DFT results

Task: estimate the HSE06 result for a neutral Sn vacancy in La5SnGe2 (space group Fmmm) (32-atom cell).
Answer: density of states within about 0.4 eV of the Fermi level 0.899 states/eV per atom